{"formula": "MgMoRh2", "sg": "P4/mmm, no. 123", "case": "Rh_Mo⁰ defect, supercell of 32 atoms", "xc": "HSE06", "near-Fermi-level density of states (DOS, window half-width ≈ 0.4 eV) [states/eV per atom]": 0.481}
{"formula": "GaAl2P2Sb", "sg": "I-4m2", "xc": "PBEsol", "calculated direct gap Eg,dir [eV]": 1.023}
{"formula": "Sc9In3O2", "sg": "P-3m1", "case": "N substituting for O, 1 in 4", "xc": "r2SCAN", "near-Fermi-level density of states (DOS, window half-width ≈ 0.4 eV) [states/eV per atom]": 0.866}
{"formula": "(110) ordered MgS0.5Se0.5 surface", "sg": "I-42d, no. 122", "case": "8.2 Å thin film", "xc": "PBEsol+D3", "calculated electronic band gap [eV]": 2.99}
{"formula": "kutnohorite C2CaMnO6", "case": "La_Ca defect, 1 out of 4", "xc": "WC", "M_tot per cell [Bohr magnetons]": 19, "largest local spin magnetic moment μ_spin [Bohr magnetons]": 4.419}
{"formula": "RuZn6", "sg": "Fm-3m, no. 225", "xc": "PBEsol", "V/N [Å3/atom]": 14.7}
{"formula": "bismuth oxyselenide", "sg": "I4/mmm, no. 139", "case": "Cd_Bi defect, 1 out of 10", "xc": "rev-vdW-DF2", "calculated gap between the highest occupied and lowest unoccupied levels [eV]": 0.000}
{"formula": "AuMgZn2", "sg": "I-4m2, no. 119", "xc": "PET-MAD-S 1.6 (machine-learned potential)", "GH [GPa]": 19.83, "Young's modulus E in the Hill approximation [GPa]": 55.13, "second-order elastic constant C11 [GPa]": 107.3, "second-order elastic constant C12 [GPa]": 62.51, "second-order elastic constant C13 [GPa]": 78.62, "second-order elastic constant C33 [GPa]": 101.0}